DFT results

We ran r2SCAN+rVV10 on the reaction O-[C5H15N2Si]* + MoO2Cl2 → O-MoOCl2(O[C5H15N2Si])* at a full inhibitor layer of tris(dimethylamino)(methyl)silane (bound by SiMe(NMe2)3 + H* → SiC5H15N2* + C2H7N; 1.4 per nm²) on amorphous SiO2 with 4.1 OH per nm² (1.45 nm² cell) (remark: an unconfirmed saddle; one patch of a glass that a learned potential made; other bonds change too; the slab has a lower form) and found that its reacting Si-O distance at the transition state (shorter of two) is 1.68 Å, its reacting Si-O distance at the transition state (longer of two) is 2.13 Å and its reacting Mo-O distance at the transition state is 2.60 Å.
We ran r2SCAN+rVV10 on the reaction O-[C3H7Cl2Si]* + MoO2Cl2 → O-MoOCl2(O[C3H7Cl2Si])* at a full inhibitor layer of trichloro(propyl)silane (bound by Si(nPr)Cl3 + H* → SiC3H7Cl2* + HCl; 2.7 per nm²) on a-Al2O3 with an OH site density of 7.2 sites/nm² (slab cell with a surface area of 1.11 nm²) (remark: an unconfirmed saddle; one patch of a glass that a learned potential made; the slab has a lower form) and found that its reacting Si-O distance at the transition state (shorter of two) is 1.70 Å, its reacting Si-O distance at the transition state (longer of two) is 2.19 Å and its reacting Mo-O distance at the transition state is 1.92 Å.
When the reaction O-[C3H9Si]* + MoO2Cl2 → O-MoOCl2(O[C3H9Si])* at a full inhibitor layer of (dimethylamino)trimethylsilane (bound by SiMe3(NMe2) + H* → SiC3H9* + C2H7N; 2.5 per nm²) on amorphous Si2N2O surface terminated with 1.7 NH2, 3.4 OH and 3.4 NH groups per nm² (slab cell with a surface area of 1.18 nm²) is calculated with r2SCAN+rVV10 (remark: one patch of a glass that a learned potential made; the slab has a lower form), the reacting Si-O distance at the transition state (shorter of two) is 1.87 Å, the reacting Si-O distance at the transition state (longer of two) is 2.12 Å and the reacting Mo-O distance at the transition state is 2.12 Å.